DFT results

According to WC, WO3 [P4/nmm] (+3% shear strain between [001] and [110]) (remark: doubtful) has a hole effective mass (harmonic mean over directions) of 1.684 mₑ. According to GLLB-SC, BaPI [Cc, #9] has a hole effective mass (harmonic mean over directions) of 1.584 mₑ. According to PBEsol, tetragonal barium titanate (+3% (100) biaxial strain) (remark: doubtful) has a hole effective mass (harmonic mean over directions) of 1.229 mₑ. At the PBE level, BeMg$_{2}$S$_{2}$Se [P3m1, #156] shows a hole effective mass (harmonic mean over directions) of 0.578 mₑ. According to r2SCAN, a nanosheet of Ge$_{5}$SnO$_{6}$ has a hole effective mass (harmonic mean over directions) of 1.799 mₑ. According to PBEsol, GeSi$_{2}$N$_{4}$ [Cc, #9] (+1% (001) biaxial strain) (remark: doubtful) has a hole effective mass (harmonic mean over directions) of 1.302 mₑ and an elastic strain energy of 2.658 meV/atom. At the rVV10 level, ordered GeS$_{0.5}$Se$_{0.5}$ [P2$_{1}$/c, #14] shows a hole effective mass (harmonic mean over directions) of 0.595 mₑ and a ΔE relative to the Pmn21 configuration of -1.505 meV/atom. According to PBE, Y$_{3}$Sc$_{2}$InN$_{6}$ [P3m1, #156] (-0.5% (0001) biaxial strain) has a hole effective mass (harmonic mean over directions) of 0.436 mₑ, an elastic strain energy of 0.882 meV/atom and a half-trace of the in-plane stress tensor (compression negative) of -1.962 GPa.